{"formula": "C6H24Cl6N3Sb", "sg": "P-1", "xc": "r2SCAN+rVV10", "cell volume per atom [Å³/atom]": 11}
{"formula": "GdLaS2", "sg": "R-3m", "xc": "r2SCAN meta-GGA", "cell volume per atom [Å³/atom]": 24}
{"formula": "Rb3K2PuO6", "sg": "C2/m", "xc": "r2SCAN meta-GGA", "cell volume per atom [Å³/atom]": 19}
{"formula": "MnKCs2As2", "sg": "Ibam", "xc": "r2SCAN+rVV10", "cell volume per atom [Å³/atom]": 34}
{"formula": "GeVTe3", "sg": "P-1", "xc": "r2SCAN+rVV10", "cell volume per atom [Å³/atom]": 28}
{"formula": "ReAcO4F2", "sg": "P1", "xc": "r2SCAN meta-GGA", "cell volume per atom [Å³/atom]": 17}
{"formula": "Ba2SbCl", "sg": "Pnma", "xc": "r2SCAN+rVV10", "cell volume per atom [Å³/atom]": 39}
{"formula": "PaCaBr6", "sg": "C2/m", "xc": "r2SCAN+rVV10", "cell volume per atom [Å³/atom]": 35}